Calculated properties

DFT-PBE gives Au4SSe in Amm2 (remark: doubtful) a mean nearest-neighbour (NN) spacing of 2.435 Å, an a-axis length of 7.422 Å and a c lattice constant of 8.896 Å.